Relaxed structures from a DFT study of interstitial H near the interface of amorphous Al2O3 on ZnO(11-20)

They can include metastable forms and reference structures, such as a clean host or a free molecule. Learned potentials proposed many of the starting structures, and made any amorphous part.

A periodic cell (Al50HO139Zn64, charge +1), relaxed in r2SCAN:
254
Lattice="11.2082 0 0 0 10.4233 0 0 0 24.4161" pbc="T T T"
Zn 7.522 2.714 0.258
O 3.938 7.173 0.519
O 9.686 1.748 0.59
Zn 3.825 5.173 0.62
O 7.561 10.065 0.602
Zn 9.555 10.216 0.599
O 7.547 4.623 0.702
Zn 1.866 2.631 0.8
O 1.865 4.628 0.756
O 9.466 7.292 0.846
Zn 1.985 7.921 0.774
Zn 7.632 7.947 0.822
O 1.998 9.822 0.813
Zn 3.743 0.085 0.947
O 3.784 2.093 0.856
Zn 9.305 5.259 0.946
O 6.727 2.09 2.202
Zn 6.734 0.134 2.317
Zn 10.345 2.529 2.262
O 4.73 4.656 2.288
Zn 6.637 5.215 2.256
Zn 4.823 7.813 2.254
O 4.881 9.803 2.345
O 1.039 1.972 2.395
Zn 4.886 2.69 2.403
O 10.409 4.526 2.374
O 1.123 7.186 2.438
O 6.681 7.213 2.359
Zn 10.479 7.822 2.434
O 10.383 9.779 2.353
Zn 1.033 10.407 2.358
Zn 1.037 5.234 2.469
O 9.479 1.965 3.94
Zn 7.617 2.623 3.864
O 7.588 4.596 3.919
O 3.911 7.207 3.908
O 7.614 9.796 3.924
O 3.91 1.967 3.956
Zn 2.031 2.571 3.985
O 2.026 4.551 4.006
Zn 3.873 5.23 3.953
Zn 9.462 5.17 3.996
O 9.488 7.152 4.004
Zn 2.048 7.839 4.026
Zn 7.624 7.81 3.964
O 2.034 9.809 3.992
Zn 3.911 10.406 3.963
Zn 9.482 10.412 3.969
O 6.721 1.951 5.528
Zn 10.438 2.563 5.547
Zn 6.695 5.186 5.544
Zn 4.841 7.788 5.544
O 1.101 1.946 5.612
Zn 4.854 2.582 5.564
O 10.436 4.541 5.593
O 4.824 4.562 5.555
Zn 1.091 5.173 5.62
O 1.104 7.154 5.627
O 6.704 7.165 5.595
Zn 10.441 7.776 5.597
O 4.853 9.763 5.569
O 10.431 9.757 5.588
Zn 1.092 10.393 5.601
Zn 6.719 10.394 5.571
Zn 7.663 2.535 7.145
O 7.649 4.515 7.142
O 3.929 1.93 7.184
O 9.534 1.917 7.195
Zn 2.058 2.553 7.216
O 2.043 4.53 7.226
Zn 9.516 5.14 7.22
Zn 3.904 5.161 7.18
O 3.913 7.14 7.175
O 9.513 7.122 7.22
Zn 2.045 7.765 7.235
Zn 7.654 7.766 7.191
O 2.047 9.744 7.212
O 7.648 9.742 7.209
Zn 3.918 10.375 7.171
Zn 9.516 10.364 7.215
Zn 6.716 5.138 8.734
O 6.77 1.873 8.803
Zn 4.907 2.532 8.772
Zn 10.49 2.522 8.793
O 4.856 4.512 8.796
O 10.463 4.496 8.835
O 6.719 7.122 8.838
Zn 10.473 7.728 8.808
Zn 4.847 7.759 8.778
O 4.875 9.732 8.783
O 10.444 9.709 8.847
Zn 1.097 10.364 8.809
O 1.154 1.917 8.865
Zn 1.121 5.121 8.853
O 1.129 7.106 8.873
Zn 6.756 10.316 8.863
O 7.687 4.489 10.306
Zn 3.839 10.37 10.318
O 9.605 1.835 10.443
O 3.991 1.922 10.399
Zn 7.749 2.514 10.36
Zn 3.916 5.112 10.402
O 3.95 7.089 10.405
O 9.558 7.064 10.431
Zn 7.682 7.651 10.417
O 2 9.693 10.412
Zn 2.115 2.525 10.477
O 2.049 4.513 10.479
Zn 9.566 5.059 10.492
Zn 2.089 7.73 10.456
O 7.702 9.654 10.54
Zn 9.613 10.289 10.513
O 4.817 9.684 11.876
O 6.802 1.873 12.046
Zn 10.661 2.362 12.013
Zn 6.815 5.041 11.973
Zn 4.863 7.701 12.029
Zn 4.87 2.51 12.063
O 10.554 4.337 12.08
O 4.915 4.516 12.067
Zn 10.517 7.556 12.069
Zn 6.599 10.342 12.117
O 1.325 1.772 12.152
Zn 1.189 5.067 12.208
O 6.729 7.039 12.233
O 1.241 7.13 12.243
H 8.378 9.146 12.169
O 10.496 9.561 12.236
Zn 1.189 10.228 12.159
O 8.044 4.139 13.124
O 8.128 9.167 13.116
O 9.251 6.483 13.198
O 2.638 9.401 13.248
O 9.325 1.51 13.42
O 3.751 1.598 13.385
Al 7.793 2.462 13.436
O 2.5 4.165 13.37
O 3.77 6.779 13.415
Al 4.131 10.307 13.494
Al 4.03 5.022 13.577
Al 7.831 7.41 13.603
Al 2.294 7.737 13.601
Al 9.706 4.802 13.66
Al 2.202 2.405 13.764
Al 9.666 9.92 13.968
O 5.689 10.037 14.245
O 0.583 2.877 14.358
O 0.214 5.536 14.375
O 11.149 0.257 14.632
O 6.808 2.036 14.821
Al 10.411 1.947 14.854
O 4.929 4.245 14.862
O 9.918 8.309 14.868
O 9.529 3.688 15.094
O 1.366 8.102 15.115
Al 11.147 7.058 15.192
Al 1.275 4.336 15.335
O 7.475 7.305 15.325
Al 6.8 0.315 15.37
O 8.55 10.369 15.457
O 2.496 0.335 15.734
O 2.718 5.543 15.732
Al 1.035 9.848 15.746
O 2.531 2.975 15.761
Al 6.173 3.243 15.96
Al 3.782 4.16 16.264
O 6.889 4.867 16.264
Al 8.933 7.732 16.303
O 4.947 7.752 16.312
Al 6.237 6.509 16.46
O 10.123 1.79 16.606
O 10.282 6.618 16.66
Al 9.964 3.547 16.815
Al 3.186 1.51 16.875
O 4.667 2.701 16.933
O 0.364 4.338 16.911
O 6.317 0.095 17.029
Al 3.415 6.762 16.983
Al 9.439 0.15 17.086
O 11.104 9.725 17.216
O 7.292 2.752 17.357
O 4.585 5.416 17.446
O 8.691 8.814 17.648
Al 5.016 9.136 17.641
O 1.714 6.84 17.746
O 3.953 0.091 17.892
Al 7.443 4.58 17.926
Al 0.174 5.913 18.016
O 7.218 6.62 17.982
Al 7.014 1.267 18.231
O 9.205 4.444 18.166
O 2.146 1.62 18.422
O 3.881 7.895 18.418
O 8.663 0.73 18.616
O 2.79 4.184 18.832
Al 7.59 8.12 18.876
Al 11.118 9.042 18.879
Al 4.512 4.528 19.034
Al 1.324 3.073 19.092
O 10.67 7.322 19.136
O 6.147 9.14 19.134
Al 2.83 0.177 19.224
O 6.267 4.198 19.23
Al 2.365 7.677 19.169
O 1.642 9.27 19.318
O 10.862 2.403 19.358
O 0.401 4.767 19.437
Al 9.97 3.96 19.769
O 6.276 1.497 19.914
Al 9.68 1.272 20.084
O 10.385 9.962 20.198
O 8.638 2.786 20.307
Al 6.965 3.151 20.525
O 2.181 6.663 20.503
O 8.145 7.75 20.496
Al 5.721 10.28 20.457
Al 2.314 4.827 20.671
Al 9.786 6.975 20.665
O 3.917 10.325 20.675
O 4.184 4.754 20.776
O 1.79 3.048 20.857
O 9.466 5.242 20.917
O 6.866 4.397 21.808
O 11.032 7.644 21.777
O 6.641 9.668 21.839
O 1.38 0.186 22.032
O 10.138 1.192 21.971
Al 10.877 9.946 21.969
Al 5.273 5.097 22.108
O 5.45 6.858 22.144
Al 7.096 7.799 22.12
Al 1.65 1.994 22.207
Al 1.599 7.103 22.163
O 1.82 5.277 22.367
Al 3.133 10.129 22.358
Al 8.639 4.952 22.521
O 2.925 8.288 22.547
O 3.296 1.594 22.736
O 8.479 6.807 22.78
O 8.769 3.303 23.11
Al 10.113 2.282 23.374
Al 4.574 7.935 23.414
O 0.669 2.805 23.492
O 4.617 4.184 23.503
O 10.168 9.235 23.451
O 6.125 1.585 23.637
O 10.29 5.324 23.601
Al 10.226 7.371 23.563
O 4.515 9.822 23.584
Al 6.36 10.175 23.614
Al 4.555 2.408 23.682
Al 0.833 5.064 23.773
O 6.389 8.259 23.811
O 0.87 6.985 23.925

A periodic cell (Al50HO139Zn64, charge +1), relaxed in r2SCAN:
254
Lattice="11.2082 0 0 0 10.4233 0 0 0 24.4161" pbc="T T T"
Zn 7.495 2.768 0.214
O 7.588 4.793 0.461
O 3.921 7.213 0.514
O 7.568 10.128 0.533
O 9.807 1.784 0.595
Zn 3.803 5.213 0.592
Zn 9.576 10.274 0.612
Zn 1.855 2.652 0.737
O 1.852 4.652 0.735
O 3.778 2.125 0.802
Zn 1.977 7.959 0.773
Zn 7.634 8.03 0.792
O 1.989 9.858 0.804
Zn 3.732 0.119 0.917
O 9.467 7.36 0.859
Zn 9.334 5.339 1.038
O 6.768 2.18 2.105
Zn 6.674 5.273 2.123
O 4.775 4.697 2.224
Zn 4.838 7.864 2.236
Zn 6.75 0.202 2.258
Zn 10.39 2.564 2.28
Zn 4.894 2.728 2.344
O 6.697 7.259 2.317
O 4.902 9.859 2.304
Zn 1.046 0.027 2.359
O 1.082 2.015 2.369
O 10.421 4.563 2.413
O 1.127 7.22 2.437
O 10.394 9.826 2.363
Zn 1.059 5.269 2.461
Zn 10.492 7.877 2.458
Zn 7.637 2.676 3.817
O 7.592 4.652 3.825
Zn 3.935 0.015 3.943
O 3.955 2.003 3.908
O 9.49 2.007 3.934
Zn 3.925 5.263 3.917
O 3.94 7.242 3.888
Zn 7.629 7.851 3.94
O 7.619 9.844 3.855
Zn 9.489 0.028 3.979
Zn 2.073 2.608 3.957
O 2.071 4.589 3.981
Zn 9.47 5.213 4.038
O 9.493 7.191 4.009
Zn 2.073 7.869 4.02
O 2.06 9.84 3.975
Zn 6.734 0.005 5.518
O 6.75 1.991 5.471
Zn 4.879 2.612 5.538
Zn 10.461 2.588 5.549
O 4.857 4.593 5.525
Zn 6.73 5.213 5.508
Zn 4.864 7.814 5.542
O 4.869 9.792 5.548
O 1.125 1.973 5.565
O 10.46 4.568 5.606
Zn 1.123 5.2 5.598
O 1.127 7.179 5.612
O 6.729 7.191 5.57
Zn 10.462 7.805 5.607
O 10.451 9.787 5.575
Zn 1.112 10.418 5.59
O 3.954 1.947 7.146
Zn 7.688 2.566 7.107
O 7.67 4.547 7.125
O 7.669 9.753 7.123
O 9.552 1.934 7.184
Zn 2.08 2.571 7.174
O 2.08 4.549 7.194
Zn 3.948 5.178 7.172
O 9.537 7.136 7.216
O 3.947 7.158 7.173
Zn 2.075 7.782 7.227
Zn 7.67 7.772 7.195
O 2.065 9.759 7.19
Zn 3.932 10.387 7.168
Zn 9.537 10.375 7.222
Zn 9.546 5.156 7.255
Zn 4.923 2.546 8.744
O 1.167 1.916 8.798
O 6.786 1.904 8.752
Zn 10.498 2.513 8.805
O 4.902 4.527 8.789
Zn 1.139 5.138 8.815
Zn 6.781 5.136 8.776
O 6.759 7.115 8.843
Zn 10.49 7.74 8.817
Zn 4.891 7.754 8.793
O 4.874 9.733 8.779
O 10.475 9.719 8.837
Zn 6.748 10.342 8.755
Zn 1.133 10.357 8.815
O 10.482 4.494 8.873
O 1.154 7.119 8.855
Zn 7.754 2.478 10.343
O 7.697 9.669 10.337
O 9.61 1.821 10.447
O 4.019 1.908 10.366
Zn 2.15 2.549 10.373
O 2.094 4.535 10.417
O 7.732 4.456 10.366
Zn 3.976 5.116 10.408
O 9.572 7.042 10.415
O 3.997 7.099 10.436
Zn 2.122 7.713 10.447
O 2.063 9.677 10.402
Zn 3.916 10.341 10.384
Zn 7.711 7.694 10.455
Zn 9.579 10.244 10.517
Zn 9.61 5.053 10.565
O 1.318 1.761 11.994
O 6.81 1.839 12.047
Zn 10.639 2.357 12.027
Zn 4.896 2.479 12.024
O 4.921 9.707 11.99
Zn 6.809 10.209 12.015
O 5 4.503 12.088
Zn 6.923 5.034 12.06
Zn 10.491 7.581 12.061
Zn 4.904 7.705 12.082
Zn 1.168 10.21 12.114
O 10.591 4.329 12.204
Zn 1.207 5.073 12.158
O 6.768 7.006 12.233
O 1.212 7.108 12.219
O 10.486 9.574 12.185
O 2.543 4.106 13.17
O 9.336 6.463 13.21
O 8.011 9.2 13.151
O 2.606 9.402 13.246
O 8.104 4.137 13.319
O 9.271 1.501 13.427
O 3.734 1.603 13.357
Al 7.754 2.45 13.439
O 3.704 6.785 13.412
Al 2.17 2.411 13.522
Al 3.987 5.028 13.495
Al 4.107 10.31 13.546
Al 7.924 7.479 13.555
Al 2.211 7.742 13.585
Al 9.791 4.829 13.825
Al 9.493 9.957 13.84
O 0.578 2.563 14.271
O 11.039 0.115 14.601
O 5.419 10.063 14.624
O 0.425 5.355 14.691
H 10.713 8.038 14.667
O 6.734 2.125 14.85
O 9.811 8.366 14.809
Al 10.343 1.768 14.901
O 4.719 4.466 14.962
O 1.263 8.069 15.12
O 9.809 3.608 15.293
O 7.621 7.087 15.274
O 8.474 0.018 15.444
Al 6.737 0.389 15.417
Al 0.742 3.803 15.532
O 2.361 0.357 15.773
O 2.392 3.102 15.844
Al 5.896 3.391 15.763
Al 0.937 9.818 15.768
O 2.715 5.942 15.984
Al 0.93 6.531 16.014
Al 9.066 7.566 16.233
O 6.918 4.715 16.321
Al 6.439 6.426 16.45
O 5.319 7.841 16.401
Al 3.509 4.306 16.521
O 10.351 6.478 16.636
O 10.181 1.552 16.653
Al 3.119 1.547 16.844
O 4.637 2.766 16.88
Al 3.869 6.926 16.889
O 6.393 0.294 17.13
Al 9.364 10.391 17.07
Al 9.742 3.192 17.17
O 11.016 9.545 17.231
O 0.301 3.914 17.262
O 4.745 5.507 17.481
O 8.579 8.698 17.5
O 7.913 2.813 17.563
Al 5.123 9.324 17.562
O 1.227 6.819 17.817
O 3.96 0.173 17.853
Al 7.532 4.593 18.008
O 7.311 6.485 18.02
O 3.676 8.04 18.185
Al 7.195 1.372 18.303
Al 10.904 5.88 18.288
O 2.065 1.596 18.375
O 2.855 4.165 18.413
O 9.339 4.659 18.375
O 8.71 0.557 18.683
Al 1.236 3.138 18.837
Al 7.57 8.053 18.834
Al 11.035 8.962 18.936
Al 4.529 4.496 18.98
Al 2.23 7.629 19.013
O 6.103 9.08 19.083
Al 2.774 0.149 19.15
O 6.27 4.091 19.21
O 10.771 2.443 19.317
O 10.325 7.324 19.277
O 1.573 9.238 19.289
O 0.421 4.814 19.631
O 6.309 1.488 19.91
Al 9.962 3.951 19.98
Al 9.691 1.232 20.107
O 10.396 9.946 20.256
O 8.619 2.74 20.365
O 2.176 6.713 20.44
Al 5.697 10.271 20.386
O 7.964 7.729 20.508
Al 6.95 3.128 20.591
Al 2.133 4.878 20.633
O 3.893 10.316 20.601
O 1.829 3.066 20.672
O 4.067 4.771 20.663
Al 9.571 6.978 20.902
O 9.401 5.205 21.098
O 6.772 4.394 21.833
O 11.005 7.657 21.807
O 6.584 9.691 21.804
O 1.398 0.237 21.982
O 10.175 1.223 21.97
Al 5.162 5.114 22.029
Al 10.915 9.98 21.993
Al 1.677 2.059 22.075
O 5.384 6.87 22.135
Al 1.575 7.148 22.121
Al 7.015 7.832 22.105
O 1.755 5.322 22.327
Al 3.134 10.164 22.293
O 2.895 8.323 22.527
O 3.309 1.642 22.639
Al 8.555 4.962 22.731
O 8.522 6.914 22.73
O 8.739 3.251 23.112
Al 10.15 2.31 23.368
O 0.701 2.874 23.39
O 4.524 4.224 23.443
Al 4.531 7.97 23.402
O 10.232 9.29 23.489
O 4.49 9.862 23.55
O 6.101 1.634 23.581
Al 4.528 2.448 23.623
Al 10.264 7.439 23.605
Al 6.333 10.223 23.565
O 10.258 5.335 23.676
Al 0.81 5.092 23.762
O 6.357 8.29 23.791
O 0.874 7.004 23.929

A periodic cell (Al50HO139Zn64, net moment 1 μB), relaxed in r2SCAN:
254
Lattice="11.2082 0 0 0 10.4233 0 0 0 24.4161" pbc="T T T"
Zn 7.524 2.733 0.267
O 3.934 7.187 0.514
O 9.685 1.764 0.598
Zn 3.822 5.189 0.632
O 7.562 10.089 0.585
Zn 9.554 10.233 0.613
O 7.545 4.667 0.653
Zn 1.87 2.652 0.814
O 1.863 4.646 0.76
Zn 1.987 7.936 0.788
Zn 7.63 7.976 0.832
O 1.989 9.842 0.779
Zn 3.733 0.098 0.95
O 3.784 2.104 0.851
O 9.465 7.315 0.853
Zn 9.301 5.287 0.976
O 6.737 2.114 2.169
Zn 6.643 5.225 2.24
Zn 6.735 0.156 2.306
Zn 10.353 2.537 2.276
O 4.737 4.665 2.281
Zn 4.827 7.824 2.263
O 4.886 9.814 2.325
O 10.389 9.789 2.348
Zn 1.039 10.415 2.348
O 1.044 1.979 2.395
Zn 4.89 2.701 2.405
O 10.41 4.535 2.375
O 1.126 7.196 2.433
O 6.682 7.221 2.35
Zn 1.037 5.245 2.487
Zn 10.482 7.836 2.452
O 3.916 1.966 3.942
O 9.479 1.965 3.938
Zn 7.621 2.629 3.854
O 7.589 4.601 3.896
O 3.915 7.206 3.901
O 7.622 9.795 3.883
Zn 2.038 2.57 3.995
O 2.033 4.55 4.004
Zn 3.882 5.23 3.959
Zn 9.464 5.17 4.013
O 9.49 7.15 4.003
Zn 2.053 7.837 4.034
Zn 7.626 7.809 3.968
O 2.041 9.807 3.964
Zn 3.917 10.406 3.958
Zn 9.487 10.411 3.977
O 6.722 1.946 5.499
Zn 6.7 5.177 5.54
Zn 4.846 7.778 5.55
O 4.861 9.753 5.546
Zn 6.726 10.389 5.536
O 1.103 1.936 5.609
Zn 4.854 2.573 5.566
Zn 10.439 2.55 5.556
O 10.441 4.528 5.594
O 4.829 4.552 5.55
Zn 1.097 5.159 5.63
O 1.108 7.138 5.618
O 6.71 7.154 5.587
Zn 10.445 7.765 5.608
O 10.441 9.746 5.578
Zn 1.097 10.383 5.581
Zn 7.669 2.528 7.121
O 7.654 4.506 7.136
O 7.671 9.719 7.138
O 3.924 1.91 7.175
O 9.536 1.894 7.196
Zn 2.055 2.533 7.223
O 2.048 4.509 7.233
Zn 3.91 5.145 7.182
Zn 9.523 5.124 7.23
O 3.921 7.123 7.175
O 9.522 7.105 7.226
Zn 2.05 7.742 7.232
Zn 7.658 7.744 7.199
O 2.055 9.721 7.176
Zn 9.535 10.338 7.227
Zn 3.921 10.355 7.155
Zn 6.725 5.119 8.741
O 4.892 9.702 8.748
O 6.759 1.876 8.767
Zn 4.896 2.522 8.762
Zn 10.481 2.486 8.802
O 4.855 4.499 8.804
O 10.462 4.463 8.847
O 6.74 7.095 8.849
Zn 4.873 7.728 8.777
Zn 10.477 7.714 8.816
Zn 1.113 10.345 8.768
Zn 6.762 10.318 8.765
O 1.156 1.898 8.885
Zn 1.12 5.087 8.861
O 1.131 7.07 8.865
O 10.468 9.693 8.867
Zn 7.74 2.48 10.331
O 7.682 4.457 10.323
O 2.096 9.644 10.323
Zn 3.941 10.344 10.317
O 3.985 1.901 10.4
Zn 3.92 5.094 10.408
O 9.57 7.046 10.45
O 3.971 7.073 10.421
Zn 2.104 7.673 10.431
Zn 7.702 7.68 10.438
O 7.714 9.648 10.359
O 9.598 1.804 10.461
Zn 2.117 2.507 10.489
O 2.041 4.496 10.515
Zn 9.556 5.05 10.485
Zn 9.584 10.236 10.545
O 4.916 9.707 11.918
O 6.801 1.805 12.019
Zn 10.658 2.373 11.984
Zn 4.894 2.473 12.044
Zn 6.812 5.048 11.976
Zn 4.881 7.71 12.036
Zn 1.254 10.169 11.965
Zn 6.805 10.2 12.017
O 10.528 4.337 12.111
O 4.906 4.489 12.082
Zn 10.47 7.612 12.08
O 1.305 1.718 12.209
Zn 1.16 5.093 12.215
O 6.725 7.024 12.238
O 1.221 7.154 12.255
O 10.542 9.612 12.275
O 8.021 4.117 13.15
O 8.039 9.232 13.184
O 2.638 9.43 13.228
O 9.242 6.528 13.268
O 3.754 1.61 13.396
Al 7.741 2.429 13.397
O 2.466 4.183 13.41
O 3.76 6.78 13.419
O 9.313 1.521 13.459
Al 4.16 10.316 13.486
Al 4.024 5.02 13.574
Al 7.816 7.53 13.579
Al 2.299 7.761 13.587
Al 9.658 4.83 13.666
Al 2.218 2.425 13.785
H 0.52 0.5 13.922
Al 9.516 9.922 13.907
O 0.568 2.827 14.396
O 0.208 5.523 14.378
O 5.521 9.985 14.476
O 11.142 0.252 14.654
O 6.793 2.014 14.815
Al 10.291 2.073 14.889
O 4.918 4.244 14.868
O 9.949 8.386 14.893
O 9.517 3.744 15.145
Al 11.119 7.061 15.146
O 1.363 8.097 15.118
Al 1.276 4.344 15.338
O 7.499 7.332 15.337
Al 6.776 0.285 15.385
O 8.562 10.418 15.506
O 2.396 0.358 15.765
O 2.53 2.981 15.768
O 2.714 5.545 15.759
Al 6.17 3.24 15.95
Al 1.034 9.764 15.853
Al 3.786 4.164 16.274
O 6.873 4.874 16.266
O 4.953 7.729 16.336
Al 8.949 7.781 16.295
Al 6.277 6.535 16.439
O 10.112 1.812 16.629
O 10.288 6.648 16.649
Al 3.169 1.517 16.875
O 4.663 2.693 16.934
Al 9.965 3.577 16.871
O 0.365 4.354 16.926
Al 3.426 6.753 17.003
O 6.338 0.103 17.074
Al 9.403 0.173 17.126
O 11.074 9.738 17.242
O 7.29 2.77 17.359
O 4.562 5.395 17.478
Al 5.02 9.145 17.633
O 8.682 8.822 17.671
O 1.71 6.861 17.756
O 3.931 0.086 17.869
Al 7.418 4.6 17.935
Al 0.17 5.936 18.018
O 7.201 6.613 18
Al 7.005 1.295 18.249
O 9.184 4.472 18.194
O 2.144 1.633 18.439
O 3.877 7.909 18.427
O 8.651 0.752 18.65
O 2.774 4.19 18.867
Al 7.573 8.115 18.885
Al 11.099 9.045 18.908
Al 1.313 3.087 19.108
Al 4.5 4.526 19.057
O 10.653 7.329 19.148
O 6.131 9.133 19.148
Al 2.829 0.183 19.221
O 6.256 4.195 19.248
Al 2.364 7.689 19.178
O 1.63 9.281 19.314
O 10.846 2.423 19.357
O 0.385 4.785 19.443
Al 9.959 3.983 19.792
O 6.267 1.509 19.93
Al 9.675 1.292 20.109
O 10.376 9.979 20.212
O 8.631 2.802 20.325
O 2.173 6.674 20.51
O 8.136 7.757 20.503
Al 5.718 10.285 20.461
Al 6.96 3.164 20.551
Al 2.306 4.837 20.688
Al 9.773 6.984 20.689
O 3.913 10.333 20.669
O 4.176 4.764 20.796
O 1.762 3.063 20.875
O 9.462 5.253 20.947
O 6.863 4.417 21.825
O 11.03 7.67 21.779
O 6.645 9.681 21.839
O 1.378 0.196 22.032
O 10.144 1.208 21.979
Al 10.877 9.957 21.98
Al 5.27 5.113 22.123
O 5.448 6.874 22.145
Al 7.094 7.815 22.129
Al 1.643 2.003 22.221
Al 1.594 7.12 22.171
O 1.808 5.294 22.376
Al 3.13 10.142 22.361
O 2.924 8.302 22.541
Al 8.636 4.968 22.561
O 3.295 1.607 22.727
O 8.488 6.834 22.781
O 8.768 3.305 23.107
Al 10.115 2.295 23.387
Al 4.572 7.952 23.417
O 0.668 2.813 23.503
O 4.608 4.197 23.508
O 10.164 9.253 23.458
O 6.122 1.604 23.614
O 10.283 5.339 23.617
Al 10.222 7.394 23.578
O 4.515 9.837 23.575
Al 6.358 10.195 23.611
Al 4.552 2.421 23.68
Al 0.827 5.088 23.788
O 6.386 8.275 23.812
O 0.864 7.007 23.928
